Computed values

Pu4YCo3 (I4/mcm, no. 140) by BEEF-vdW (remark: doubtful) → E_f -0.10 eV atom⁻¹
Hg3Cd3SSe5 (P3m1, no. 156) by SCAN (remark: doubtful: it includes the strain energy of another functional's geometry) → E_f -0.43 eV atom⁻¹
Al5N3PAs (R3m, no. 160) by PET-OMAD-S (machine-learned potential) → E_f -0.74 eV atom⁻¹
HfPt2S6 (P-31m, no. 162) by r2SCAN+D3(BJ) → E_f -0.89 eV atom⁻¹